{"compound": "lapieite (NiCuSbS3)", "method": "r2SCAN+rVV10", "B_0 [GPa]": 62}